Q: What does PET-OMat-S (machine-learned potential) give for GaSc3N4 in P4/mmm?
A: The elastic stiffness constant C44 is 146.3 GPa, the isotropic Poisson ratio (VRH) is 0.212, the longitudinal sound speed in the polycrystalline material is 8.752 km/s, the transverse acoustic velocity v_T in polycrystalline form is 5.290 km/s and the Θ_D (elastic) is 778.3 K.

Q: What does PBEsol give for Hf3ZrO8 in P-42m (-0.5% biaxial strain in the (001) plane) (remark: doubtful)?
A: The hole effective mass m_h* harmonically averaged over directions is 1.208 m0.